DFT results

[PBE] Y2O2Te (I4/mmm): CBM effective mass = 1.95 m0
[r2SCAN] HfO₆SnSr₂ (No. 12): CBM effective mass = 0.40 m0
[r2SCAN] AlGa₃In₄N₈ (No. 156): CBM effective mass = 0.09 m0
[PBE+D3(BJ)] B₄N₃P (No. 25): CBM effective mass = 0.31 m0